First-principles data

Within r2SCAN, FeTaSc2 in #99 is found to have a formation energy of 0.06 eV per atom.
Within r²SCAN+rVV10, Ba2InO3I in P4/nmm is found to have a formation energy of -2.44 eV per atom.
Within r2SCAN, InPd4Ba2Ge in #164 is found to have a formation energy of -0.66 eV per atom.
K2PdWS4 in Fddd was studied in r²SCAN+rVV10, where its formation energy equals -0.98 eV per atom.